Simulation summary

We ran r2SCAN with spin–orbit coupling on Fe4MnVSi2 (R-3m) and found that its orbital moments (spins along c, Mn) is 0.014 μB and its orbital moments (spins along a, Mn) is 0.016 μB. When VHfSc2O6 (R3) is calculated with r2SCAN with spin–orbit coupling, the orbital moments (spins along [0.84 0.70 1], V) is -0.031 μB and the orbital moments (spins along [−0.26 1 −0.02], V) is -0.028 μB. When Fe2YCaO6 (Pmn21) is calculated with r2SCAN with spin–orbit coupling, the orbital moments (spins along [0.26 1 0], Fe) is 0.011 μB and the orbital moments (spins along c, Fe) is 0.013 μB. When La2ZnCrO6 (P-1) is calculated with r2SCAN with spin–orbit coupling, the orbital moments (spins along [1 1 −0.03], Cr) is -0.034 μB and the orbital moments (spins along [−0.65 1 −0.38], Cr) is -0.033 μB. When V3Mn2Ga2 (R-3m) is calculated with r2SCAN with spin–orbit coupling, the orbital moments (spins along c, Mn) is 0.009 μB and the orbital moments (spins along a, Mn) is 0.013 μB. We ran r2SCAN with spin–orbit coupling on MnVTi4 (C2/m) and found that its orbital moments (spins along [1 0 0.69], V) is -0.020 μB, its orbital moments (spins along [1 0 0.69], Mn) is 0.008 μB and its orbital moments (spins along b, Mn) is 0.008 μB. We ran r2SCAN with spin–orbit coupling on Al5NiMnHf (I4mm) and found that its orbital moments (spins along c, Hf) is 0.006 μB, its orbital moments (spins along c, Mn) is 0.028 μB, its orbital moments (spins along a, Hf) is 0.005 μB and its orbital moments (spins along a, Mn) is 0.030 μB. When Al9Fe3Y (C2/m) is calculated with r2SCAN with spin–orbit coupling, the orbital moments (spins along b, Y) is -0.005 μB and the orbital moments (spins along [0.96 0 1], Y) is -0.009 μB. We ran r2SCAN with spin–orbit coupling on RuFe2Cr (P4/mmm) and found that its orbital moments (spins along c, Fe) is 0.064 μB, its orbital moments (spins along c, Ru) is 0.049 μB, its orbital moments (spins along a, Fe) is 0.062 μB and its orbital moments (spins along a, Ru) is 0.041 μB. When Rh5CrMg4 (P4/mmm) is calculated with r2SCAN with spin–orbit coupling, the orbital moments (spins along a, Cr) is 0.007 μB and the orbital moments (spins along b, Cr) is 0.007 μB. We ran r2SCAN with spin–orbit coupling on MnInWO6 (P42nm) and found that its orbital moments (spins along a, Mn) is -0.017 μB. We ran r2SCAN with spin–orbit coupling on MnMgSc2 (P4/mmm) and found that its orbital moments (spins along c, Mn) is 0.010 μB and its orbital moments (spins along a, Mn) is 0.010 μB. We ran r2SCAN with spin–orbit coupling on PtPd4CrP (P4/mmm) and found that its orbital moments (spins along a, Cr) is 0.059 μB. When CrTa2Ti (P4/mmm) is calculated with r2SCAN with spin–orbit coupling, the orbital moments (spins along c, Cr) is -0.014 μB and the orbital moments (spins along a, Cr) is -0.029 μB. We ran r2SCAN with spin–orbit coupling on K4MnO4 (P-1) and found that its orbital moments (spins along [−0.09 −0.21 1], Mn) is -0.029 μB. When MoVNbTa (F-43m) is calculated with r2SCAN with spin–orbit coupling, the orbital moments (spins along [1 −1 1], Ta) is -0.019 μB, the orbital moments (spins along [1 −1 1], V) is -0.089 μB, the orbital moments (spins along [110], Ta) is -0.011 μB and the orbital moments (spins along [110], V) is -0.094 μB. We ran r2SCAN with spin–orbit coupling on MnCaSe2 (P-3m1) and found that its orbital moments (spins along [0.50 1 0.19], Mn) is 0.012 μB and its orbital moments (spins along [−0.36 −0.72 1], Mn) is 0.012 μB. We ran r2SCAN with spin–orbit coupling on TiMnMg2N4 (P2/m) and found that its orbital moments (spins along b, Mn) is -0.009 μB and its orbital moments (spins along [0.08 0 1], Mn) is -0.011 μB. When Sc2Fe3Si (R-3m) is calculated with r2SCAN with spin–orbit coupling, the orbital moments (spins along c, Fe) is 0.053 μB and the orbital moments (spins along a, Fe) is 0.044 μB. We ran r2SCAN with spin–orbit coupling on Mn2CoN2 (I4/mmm) and found that its orbital moments (spins along c, Mn) is -0.004 μB, its orbital moments (spins along c, N) is -0.006 μB and its orbital moments (spins along a, Mn) is 0.001 μB. When IrNiFeW (I-4m2) is calculated with r2SCAN with spin–orbit coupling, the orbital moments (spins along a, Ni) is 0.002 μB. We ran r2SCAN with spin–orbit coupling on IrMnGe (P-62m) and found that its orbital moments (spins along c, Mn) is 0.039 μB, its orbital moments (spins along c, Ir) is 0.029 μB, its orbital moments (spins along a, Mn) is 0.045 μB and its orbital moments (spins along a, Ir) is 0.020 μB. We ran r2SCAN with spin–orbit coupling on SnMnSr2O6 (P4/mmm) and found that its orbital moments (spins along c, Mn) is -0.017 μB and its orbital moments (spins along a, Mn) is -0.016 μB. When SnZn2Rh4V (P4/mmm) is calculated with r2SCAN with spin–orbit coupling, the orbital moments (spins along c, V) is -0.004 μB and the orbital moments (spins along a, V) is -0.002 μB. When VNaF4 (P21/c) is calculated with r2SCAN with spin–orbit coupling, the orbital moments (spins along [1 0 0.15], V) is -0.040 μB. When FeV2Si (Ama2) is calculated with r2SCAN with spin–orbit coupling, the orbital moments (spins along c, Fe) is 0.035 μB and the orbital moments (spins along a, Fe) is 0.033 μB. We ran r2SCAN with spin–orbit coupling on InCuCoTi (F-43m) and found that its orbital moments (spins along [1 −1 1], Ti) is -0.014 μB. When Pt2VGe (Pmma) is calculated with r2SCAN with spin–orbit coupling, the orbital moments (spins along a, V) is 0.028 μB and the orbital moments (spins along b, V) is 0.035 μB. We ran r2SCAN with spin–orbit coupling on TiAl2Cl8 (C2/c) and found that its orbital moments (spins along [0.20 0 1], Ti) is -0.029 μB. When GaMn4Hf (F-43m) is calculated with r2SCAN with spin–orbit coupling, the orbital moments (spins along c, Mn) is 0.007 μB and the orbital moments (spins along a, Mn) is 0.005 μB. We ran r2SCAN with spin–orbit coupling on GaFeTi (P-62m) and found that its orbital moments (spins along c, Ti) is -0.012 μB. When NiCo2Fe6Y3 (R-3m) is calculated with r2SCAN with spin–orbit coupling, the orbital moments (spins along c, Fe) is 0.050 μB and the orbital moments (spins along a, Fe) is 0.050 μB.